Crystal; Space group; Method; Remark; Mixing enthalpy with respect to P-6m2 Y4Sb2S3 and P-6m2 Y4Bi2S3 [meV atom⁻¹]
Y8Bi3SbS6; P-6m2; revPBE; doubtful: it includes the strain energy of another functional's geometry; 5.931